{"compound": "α-GaN", "system": "Mn–vacancy complex (Mn_{Ga}–Vac_{N}), charge +2, spin 3/2, about Cs symmetry, nucleus: Ga with 4 N at 1.93 to 1.95 Å, 3.24 Å from the atom with the most spin, mean of 2 alike", "method": "r2SCAN on HSE06 geometries", "remark": "may be spin-contaminated; the isotropic part lacks core polarization; in a test radical the isotropic part was over 25% off the all-electron value", "isotropic hyperfine parameter a(⁶⁹Ga) [MHz]": 27.4, "⁶⁹Ga anisotropic hyperfine parameter b (A∥ = a + 2b) [MHz]": 1.91}
{"compound": "beta-Ga2O3", "space_group": "C2/m", "system": "Hf on Ga's site next to interstitial O, charge 0, spin 1/2, on the Ga site with 6 O at a mean 2.00 Å, about C1 symmetry, nucleus: Ga with 5 O at 1.86 to 2.00 Å, 2.0 Å from the atom with the most spin", "method": "PBEsol on HSE06 geometries", "remark": "this charge is never the stable one; the isotropic part lacks core polarization", "isotropic hyperfine parameter a(⁶⁹Ga) [MHz]": -67.2, "⁶⁹Ga anisotropic hyperfine parameter b (A∥ = a + 2b) [MHz]": -1.22}